Computed values

Crystal; Space group; Case; Functional; Result
Li₄Hf₂Se₅S; Pm, #6; -; HSE06; "onset energy of strong light absorption (abs. coeff. 10/μm) 2.919 eV; spectral reflectance at 589 nm 25.44 %; real part of the complex refractive index at 589 nm 3.034; extinction coefficient k at 589 nm 0.072; real part of the complex refractive index at 193 nm 2.410; extinction coefficient k at 193 nm 1.736"
Co4Pt4Ni; I4/mmm; -; HSE12s; "density of states within about 0.2 eV of the Fermi energy 0.362 states/eV per atom; spin polarisation near the Fermi level -28.06 %; largest local spin magnetic moment μ_spin 2.401 μB"
Ta₂V₃W; R-3m, #166; +2% biaxial strain in the (11-20) plane; r2SCAN; "lattice parameter a 5.125 Å; cell length c 12.76 Å; calculated density 12.24 g/cm3; average distance from each atom to its closest neighbor 2.669 Å; smallest first-neighbour distance of tantalum 2.951 Å; distance from tantalum to the furthest atom in its first coordination sphere 3.179 Å"
Rb₂WClI₂Br₃; Fmm2, #42; +0.5% uniaxial strain along [100]; r2SCAN+SOC; density of states within about 0.2 eV of the Fermi energy 0.945 states/eV per atom
CaEu₂Al₆Ge₆; P-31m, #162; -1.5% biaxial strain in the (0001) plane; PBEsol; "lattice parameter a 7.160 Å; cell length c 7.055 Å; calculated density 4.993 g/cm3; average distance from each atom to its closest neighbor 2.610 Å; smallest first-neighbour distance of aluminum 2.511 Å; distance from aluminum to the furthest atom in its first coordination sphere 2.617 Å"
Na2CO3; P63/mmc; -1% biaxial strain in the (0001) plane; PET-OMat-S (machine-learned potential); "E(ε) − E(0) 1.006 meV per atom; average in-plane stress (tensile positive) -1.282 GPa"
In₅Al₃P₄Sb₄; R3m, #160; +0.8% biaxial strain in the (0001) plane; PBEsol; V/N 28 A^3/atom
Ga₂SeSTe; Cc, #9; +4.5% shear strain between [010] and [001]; LAK; "onset energy of strong light absorption (abs. coeff. 10/μm) 2.868 eV; spectral reflectance at 589 nm 22.10 %; real part of the complex refractive index at 589 nm 2.775; extinction coefficient k at 589 nm 0.000; real part of the complex refractive index at 193 nm 2.006; extinction coefficient k at 193 nm 1.809"
Co₅NiGe₄; Pm, #6; -; SevenNet-l3i5 (machine-learned potential); E_f -0.2 eV per atom
KCrF2Cl2; P4/mmm; on the lattice of KTiF2Cl2; vdW-DF-cx; net magnetization 0.5 μB/atom
InCdBi; Pnma, #62; -; PBEsol; V/N 26 A^3/atom
Cu₃AsS₄; P-43m, #215; +2% biaxial strain in the (111) plane, other dimensions held; HSE06; density of states within about 0.2 eV of the Fermi energy 0.117 states/eV per atom